Simulation summary

compound & system & theory & remark & result \\
\hline
a-In-Ga-O (cation ratio In:Ga = 1:2) & O atom (bonded to 3 In and 1 Ga; 2.97 Å from the defect) at an O vacancy holding one H (charge -1; as H on metal; the missing O was bonded to 2 Ga; nearest metals Ga at 1.4 Å, Ga at 1.7 Å, Ga at 2.6 Å, In at 2.9 Å and In at 3.5 Å) & r2SCAN & such values missed their lab check; a learned potential made the glass; metals trap two of the electrons, and in HSE06 such forms are almost never as stable as charge +1 & quadrupole coupling C_Q of ¹⁷O 1.44 MHz; field-gradient asymmetry η 0.69 \\
sinoite (Si$_2$N$_2$O) & oxygen antisite on the nitrogen site neighboring boron replacing silicon, charge +1, spin 1/2, about C1 symmetry, nucleus: O with 2 Si at 1.65 Å, part of the defect, 2.98 Å from the atom with the most spin & DD-PBE0 on HSE06 geometries & - & isotropic ¹⁷O hyperfine coupling a 0.78 MHz; axial ¹⁷O hyperfine coupling b (A∥ = a + 2b) -0.34 MHz; quadrupole coupling eQVzz/h of ¹⁷O -4.75 MHz; net spin on the atom (in its Voronoi cell) 0.000 electrons \\